Calculated properties

Sc2Au2C in R-3m by PET-OMat-S (machine-learned potential) => energy of formation -0.55 eV/atom
Cs2CaI4 in I4/mmm by HSE06 (remark: doubtful: it includes the strain energy of another functional's geometry) => energy of formation -1.81 eV/atom
VInO2 in R-3m by LDA (remark: doubtful) => energy of formation -1.99 eV/atom
MgAg2SiSe4 in I-4 by PET-MAD-S 1.6 (machine-learned potential) => energy of formation -0.62 eV/atom
Ba3SiSe4O in R3m by WC (remark: doubtful: it includes the strain energy of another functional's geometry) => energy of formation -1.80 eV/atom
Al4B2N4AsP in Cm by r2SCAN => energy of formation -0.88 eV/atom
KNa2Au3BiSb in R3m by HSE06 => energy of formation -0.41 eV/atom
Rb2Pt in Fm-3m by LAK => energy of formation -0.31 eV/atom
Ba3La in P4/mmm by HSE06 (remark: doubtful: it includes the strain energy of another functional's geometry) => energy of formation 0.13 eV/atom
Sr2AuSb in P4/mmm by r2SCAN => energy of formation -0.98 eV/atom
V2MoTe6 in C2/m by HSE06 (remark: doubtful: it includes the strain energy of another functional's geometry) => energy of formation -0.36 eV/atom
HfMoTi2N4 in Pmmm by PBEsol => energy of formation -1.49 eV/atom